Formula & Symmetry & Functional & Remark & Energy of mixing from Mg4SnS3Te2 and Mg4SnSe3Te2 in the R3m structure [meV/atom] \\
\hline
Mg4SnSe2STe2 & No. 6 & HSE03 & doubtful: it includes the strain energy of another functional's geometry & 4.152 \\